Computed values

We ran HSE on In₂Al₅As₅Bi₂ in R3m, #160 and found that its computed direct gap Eg,dir is 0.423 eV.
We ran r²SCAN on AgInZrSe₃ in P2₁/m, #11 and found that its mean atomic volume is 25.6 Å³/atom.
We ran r2SCAN+rVV10 on PbSc₂HfO₆ in R3, #146 and found that its mean atomic volume is 12.9 Å³/atom.
We ran r²SCAN on ZrVB₄ in P6/mmm, #191 and found that its product of resistivity and electron mean free path along the c direction is 11.99 10⁻¹⁶ Ω m².
We ran r²SCAN on niobium diselenide (NbSe₂) in P4₂/mnm, #136 (under 2.5 GPa pressure) (remark: without LO-TO splitting) and found that its highest phonon wavenumber at q = 0 (without LO–TO splitting) is 287 1/cm.
We ran HSE on Al₂SiS in I4̄2d, #122 (-1% axial strain in the [100] direction) and found that its computed E_gap is 1.74 eV.
We ran r²SCAN on BaSrAgBi in F4̄3m, #216 (under 4 GPa pressure) and found that its a is 7.960 Å, its ρ_calc is 7.135 g/cm³, its mean NN distance is 3.447 Å, its minimum first-shell distance around Ba is 3.447 Å, its longest Ba–X distance (X = first-shell neighbor) is 3.447 Å and its volumetric strain is -9.661 %.
We ran GGA-PBEsol on Rb₂CuAuO₄ in Amm2, #38 and found that its formation energy is -0.92 eV/atom.
We ran HSE on MoAlB4 in Immm and found that its formation energy is -0.24 eV/atom.
When platinum diboride (PtB₂) in Pmmn, #59 is calculated with PET-MAD-S 1.6 (machine-learned potential), the formation energy is 0.17 eV/atom.
We ran r2SCAN+rVV10 on K₂YRuO₆ in Fm3̄m, #225 and found that its electronic DOS in a window of about ±0.2 eV centered on the Fermi energy is 0.429 states/eV per atom.
We ran DSH+SOC on MgCd₄S₂Se₃ in R3m, #160 and found that its computed direct gap Eg,dir is 2.179 eV.
We ran LAK on TaCo₂B₄ in Immm, #71 (remark: doubtful: it includes the strain energy of another functional's geometry) and found that its formation energy is -0.36 eV/atom.
We ran GGA-PBEsol on Cs₃RbAg₂P₂ in Pm, #6 (remark: without LO-TO splitting) and found that its highest phonon wavenumber at q = 0 (without LO–TO splitting) is 291 1/cm.
We ran LDA on aluminum thiophosphate (AlPS₄) in I222, #23 (remark: doubtful: it relaxed to a cell whose proportions differ from the given one's by over 8%) and found that its formation energy is -0.69 eV/atom.
We ran HSE03 on MgPd₂Cd in Fm3̄m, #225 and found that its electronic DOS in a window of about ±0.2 eV centered on the Fermi energy is 0.352 states/eV per atom and its mean magnitude of the group velocity on the Fermi surface is 9.426 10⁵ m/s.